PBE gives a (101) slab of tetragonal Cu1 O1 (No. 131) (5.1 Å thick layer) a specific surface energy of 0.49 J m⁻².
MACE-MPA-0 (machine-learned potential) predicts that the (100) surface of Mn2FeSn (Ama2) (6.4 Å film) has a specific surface energy of 1.27 J m⁻².
PBEsol predicts that a (010) slab of orthorhombic Ir1 Si1 Ti1 (No. 62) (7.7 Å thick layer) has a specific surface energy of 2.81 J m⁻².
SevenNet-0 (machine-learned potential) gives a (10-11) slab of hexagonal Fe6 Ge6 Hf1 (No. 191) (3.8 Å thick layer) (remark: not the ground state) a specific surface energy of 1.25 J m⁻².
LDA gives a (001) slab of monoclinic O4 W1 Zn1 (No. 13) (10.0 Å thick layer) (remark: doubtful: it includes the strain energy of another functional's geometry) a specific surface energy of 1.16 J m⁻².
r2SCAN predicts that a (100) slab of tetragonal C1 Cr1 Nb1 (No. 129) (6.2 Å thick layer) (remark: doubtful: it includes the strain energy of another functional's geometry) has a specific surface energy of 3.11 J m⁻².
PBEsol predicts that a (100) slab of tetragonal Mn2 Sb1 (No. 129) (9.7 Å thick layer) (remark: not the ground state) has a specific surface energy of 1.53 J m⁻².
PET-OMat-S (machine-learned potential) gives a (010) slab of monoclinic N3 Nb5 V1 (No. 8) (9.1 Å thick layer) a specific surface energy of 2.40 J m⁻².
PBEsol predicts that a (100) slab of tetragonal ordered Mg0.8Cd0.2S (No. 119) (6.0 Å thick layer) has a specific surface energy of 0.62 J m⁻².
PBE predicts that a (110) slab of tetragonal S2 Sn1 (No. 122) (8.7 Å thick layer) has a specific surface energy of 0.49 J m⁻².
PBE gives a (010) slab of orthorhombic Hf2 N5 Nb1 Ti2 (No. 44) (6.6 Å thick layer) (remark: doubtful: it includes the strain energy of another functional's geometry) a specific surface energy of 1.36 J m⁻².
PBE gives a (0001) slab of beta-Ge3N4 (4.6 Å thick layer) (remark: doubtful: it includes the strain energy of another functional's geometry) a specific surface energy of 1.91 J m⁻².
PBEsol predicts that a (001) slab of monoclinic ordered Zr0.4Ti0.6N (No. 12) (9.8 Å thick layer) has a specific surface energy of 2.15 J m⁻².
r2SCAN+SOC gives a (010) slab of orthorhombic Mo1 W5 (No. 65) (4.5 Å thick layer) (remark: doubtful: it includes the strain energy of another functional's geometry) a specific surface energy of 3.31 J m⁻².
MACE-MPA-0 (machine-learned potential) gives a (010) slab of monoclinic Hf1 N3 Zr2 (No. 12) (9.6 Å thick layer) a specific surface energy of 2.51 J m⁻².
SCAN predicts that a (11-20) slab of rhombohedral ordered Mg0.5Cd0.5Te (No. 160) (11.4 Å thick layer) (remark: doubtful: it includes the strain energy of another functional's geometry) has a specific surface energy of 0.34 J m⁻².